Calculated properties

In2Ga3N3As2(0 1 0) surface (Cm, No. 8), 7.2 Å thick layer by LDA -> theoretical lowest direct bandgap 0.859 eV
Ga2SSe2(0 1 0) surface (Cm, No. 8), 7.5 Å thick layer by HSE -> theoretical lowest direct bandgap 3.242 eV